First-principles data

crystal & symmetry & system & theory & WF [eV] & experiment \\
\hline
hcp Tc & P63/mmc & (0001) surface, 13.2 Å film & PBE & 4.6 & Tc (P63/mmc): work function = 4.88 eV (polycrystal) \\
NiCu$_2$ & Immm & (010) slab, 10.6 Å thick film & vdW-DF-cx & 4.6 & - \\
Zr2AlN & P63/mmc & (10-10) surface, 5.6 Å film & PBEsol & 4.1 & - \\
WIrO4 & Cmmm & (010) surface, 10.1 Å film & WC & 5.0 & - \\